Calculated properties

Compound, Space group, Case, Method, Remark, ⁶⁹Ga principal hyperfine coupling constant (smallest in magnitude) [MHz], Intermediate-magnitude principal value of the ⁶⁹Ga hyperfine tensor [MHz], ⁶⁹Ga A-tensor eigenvalue of largest magnitude [MHz]
wurtzite GaN, No. 186, "Au_{Ga}, charge +1, spin 3/2, about C3v symmetry, nucleus: Ga with 4 N at 1.93 to 1.95 Å, 3.24 Å from the atom with the most spin, mean of 6 alike", HSE06 hybrid DFT, the isotropic part lacks core polarization, -17.6, -18.9, -20.2
monoclinic Ga2O3, -, "Mo_{Ga}, charge +1, spin 1, on the Ga site with 6 O at a mean 2.00 Å, about C1 symmetry, nucleus: Ga with 4 O at 1.82 to 1.87 Å, 3.4 Å from the atom with the most spin", HSE06 hybrid DFT, the isotropic part lacks core polarization, 23.7, 23.9, 28.6
w-AlN, -, "C_{N}-Ga_{Al}, charge +1, spin 1, about C1 symmetry, nucleus: Ga with 3 N at 1.90 to 1.94 Å and 1 C at 2.00 Å, part of the defect, 2.0 Å from the atom with the most spin", HSE06 hybrid DFT, the isotropic part lacks core polarization, -60.0, -91.2, -91.7